r2SCAN+U predicts that a (11-1)-oriented SrMoSiO₅ surface (C2/c) (outermost layer Sr, subsurface O, from the bulk band edges) has an electron affinity χ of 2.7 eV.

HSE06 gives the (0001) surface of NaNbN2 (R-3m) (ending in half a plane of Na over N, from the bulk band edges) (remark: The ionisation energy lies outside the usual range, so it may be wrong) an electron affinity χ of -0.5 eV.

HSE06 gives the (102) surface of BaMg2OsH8 (P42/mmc) (ending in half a plane of H over Ba, from the bulk band edges) an electron affinity χ of 1.8 eV.

r2SCAN predicts that a (001)-oriented ZnGa₂TeS₃ surface (P1) (outermost layer half a layer of Ga, subsurface Te, from the bulk band edges) has an electron affinity χ of 3.3 eV.

HSE06 predicts that a (10-11)-oriented LiSr₃RuO₆ surface (R-3c) (outermost layer half a layer of LiSr, subsurface O, from the bulk band edges) has an electron affinity χ of 2.4 eV.

r2SCAN predicts that a (110)-oriented YBiO₄ surface (C2/c) (outermost layer O, subsurface Y, from the bulk band edges) has an electron affinity χ of 4.6 eV.

r2SCAN gives a (100)-oriented pseudocubic Si₃P₄ surface (P-43m) (outermost layer 2 P, subsurface 2 Si, from the bulk band edges) an electron affinity χ of 5.2 eV.

HSE06 gives the (010) surface of barium orthogermanate (Ba₂GeO₄) (P2₁/c) (outermost layer half a layer of Ba₂O₂, subsurface Ba, 2 O, GeO, GeO, 2 O, Ba and Ba₂O₂, from the bulk band edges) an electron affinity χ of -0.5 eV.

HSE06 gives the (010) surface of barium plutonate (BaPuO₃) (Pnma) (outermost layer O, subsurface Pu, from the bulk band edges) an electron affinity χ of 1.6 eV.

r2SCAN gives a (010)-oriented Zn₃BeO₄ surface (Pmn2₁) (outermost layer O, subsurface Zn, from the bulk band edges) an electron affinity χ of 4.4 eV.

r2SCAN gives the (11-20) surface of aluminum iodate (Al(IO₃)₃) (P6₃) (outermost layer half a layer of Al, subsurface O, from the bulk band edges) an electron affinity χ of 4.1 eV.

HSE06 gives a (101)-oriented BaMnAsF surface (P4/nmm) (outermost layer As, subsurface MnF, from the bulk band edges) an electron affinity χ of 2.8 eV.

HSE06 predicts that the (001) surface of RbCrI3 (C2/c) (ending in Rb over 2 I, from the bulk band edges) has an electron affinity χ of 3.1 eV.

r2SCAN+U+rVV10 gives a (10-1)-oriented CsTi₂Cl₇ surface (P2₁/m) (outermost layer Cl, subsurface 2 Cl, from the bulk band edges) an electron affinity χ of 4.3 eV.

HSE06 gives a (130)-oriented Ba₃Sb₄ surface (Fdd2) (outermost layer Sb, subsurface Sb and 3 Ba, from the bulk band edges) an electron affinity χ of 3.2 eV.

HSE06 gives a (0001)-oriented BaIn₂P₂ surface (P6₃/mmc) (outermost layer half a layer of Ba, subsurface P, from the bulk band edges) (remark: The ionisation energy lies outside the usual range, so it may be wrong) an electron affinity χ of 0.3 eV.